At the DFT-PBEsol level, a (11-20) slab of Ti$_2$AlC MAX phase (slab thickness = 4.6 Å) shows an E$_{surf}$ of 2.67 J m-2.
According to SevenNet-l3i5+D3(BJ) (machine-learned potential), a (11-20) slab of InGaS$_3$ (R3c, rhombohedral) (slab thickness = 12.7 Å) has an E$_{surf}$ of 0.30 J m-2.
According to DFT-PBE, a (100) slab of Cd$_2$Sn$_3$O$_8$ (C2/m, monoclinic) (slab thickness = 10.6 Å) has an E$_{surf}$ of 0.45 J m-2.
According to AM05, a (110) slab of L10 PtFe (slab thickness = 7.6 Å) (remark: doubtful: it includes the strain energy of another functional's geometry) has an E$_{surf}$ of 2.73 J m-2.
According to DFT-r2SCAN, a (11-20) slab of ordered GaP$_{0.2}$As$_{0.8}$ (R3m, rhombohedral) (slab thickness = 6.0 Å) (remark: doubtful: it includes the strain energy of another functional's geometry) has an E$_{surf}$ of 0.78 J m-2.
At the DFT (LDA) level, a (001) slab of W$_2$MoSi$_6$ (C222, orthorhombic) (slab thickness = 6.6 Å) (remark: doubtful: it includes the strain energy of another functional's geometry) shows an E$_{surf}$ of 2.40 J m-2.
According to Stillinger-Weber (force field), a (11-20) slab of ordered CdS$_{0.8}$Se$_{0.2}$ (R3m, rhombohedral) (slab thickness = 8.3 Å) has an E$_{surf}$ of 0.88 J m-2.
At the DFT-r2SCAN level, a (100) slab of PdSn (Pnma, orthorhombic) (slab thickness = 9.1 Å) shows an E$_{surf}$ of 1.28 J m-2.
At the DFT-PBEsol level, the (001) surface of Pt2Mo-type VNi2 (Immm) (7.5 Å film) shows an E$_{surf}$ of 3.06 J m-2.
At the DFT-PBEsol level, a (010) slab of PtPdGe$_2$ (Pmc2$_1$, orthorhombic) (slab thickness = 18.5 Å) shows an E$_{surf}$ of 1.89 J m-2.
According to optB88-vdW, a (11-20) slab of GaAlB$_2$N$_4$ (P3m1, trigonal) (slab thickness = 5.8 Å) (remark: doubtful: it includes the strain energy of another functional's geometry) has an E$_{surf}$ of 0.55 J m-2.
At the DFT-PBEsol level, a (100) slab of ordered RuGe$_{0.5}$Si$_{0.5}$ (P2$_1$, monoclinic) (slab thickness = 9.5 Å) shows an E$_{surf}$ of 2.07 J m-2.
According to WC, a (001) slab of nickel monosilicide (Pmmn, orthorhombic) (slab thickness = 18.7 Å) (remark: doubtful: it includes the strain energy of another functional's geometry) has an E$_{surf}$ of 2.09 J m-2.
At the PET-OMat-S (machine-learned potential) level, a (11-20) slab of ordered Sc$_{0.75}$Al$_{0.25}$N (R-3m, rhombohedral) (slab thickness = 6.3 Å) shows an E$_{surf}$ of 2.31 J m-2.
At the DFT-PBE level, a (110) slab of zinc-blende gallium(III) phosphide (slab thickness = 13.5 Å) (remark: doubtful: it includes the strain energy of another functional's geometry) shows an E$_{surf}$ of 0.75 J m-2. Experiment gives the (110) surface of GaP (F-43m) a surface energy of 1.5 J/m² (single crystal, (110) face, indentation bend fracture).
According to PBEsol+D3(BJ), the (110) surface of zinc-blende CdTe (F-43m) (11.7 Å film) (remark: doubtful: it includes the strain energy of another functional's geometry) has an E$_{surf}$ of 0.49 J m-2.
At the DFT-PBEsol level, a (11-20) slab of Nb$_2$CN (R-3m, rhombohedral) (slab thickness = 6.3 Å) shows an E$_{surf}$ of 2.95 J m-2.
At the DFT-PBEsol level, a (0001) slab of hcp scandium (P6$_3$/mmc, hexagonal) (slab thickness = 10.2 Å) shows an E$_{surf}$ of 1.39 J m-2.
At the DFT-PBEsol level, a (110) slab of bcc tantalum metal (slab thickness = 7.0 Å) shows an E$_{surf}$ of 2.60 J m-2. Measurements on Ta (Im-3m) find a mean surface energy of 2.5 J/m² (solid-vapor, at the melting point).
According to DFT-PBE, a (001) slab of bismuth disulfide (C2/m, monoclinic) (slab thickness = 4.4 Å) has an E$_{surf}$ of 0.06 J m-2.
According to DFT-PBE, a (010) slab of titanium orthosilicate (Cmmm, orthorhombic) (slab thickness = 6.4 Å) has an E$_{surf}$ of 0.65 J m-2.
At the PBEsol+D3 level, a (11-20) slab of Zn$_3$SeTe$_2$ (P3m1, trigonal) (slab thickness = 6.4 Å) shows an E$_{surf}$ of 0.55 J m-2.
According to WC, the (110) surface of Fe5CoNi4 (P2/m) (8.5 Å film) (remark: doubtful: it includes the strain energy of another functional's geometry) has an E$_{surf}$ of 3.16 J m-2.
At the MEAM (force field) level, a (010) slab of MnFe$_2$ (Cmmm, orthorhombic) (slab thickness = 8.0 Å) shows an E$_{surf}$ of 2.06 J m-2.